* TaSiC2 (space group P3m1), +1% biaxial strain in the (0001) plane, other dimensions held: GGA-PBE mean distance to the nearest neighbour 1.979 Å, shortest distance from Ta to its first shell of neighbours 2.053 Å, longest distance from Ta to its first shell of neighbours 2.174 Å
* monoclinic ordered Zr0.25Ti0.75Si (space group Pm, monoclinic): optB86b-vdW density of states within about 0.2 eV of the Fermi level 0.321 states/eV per atom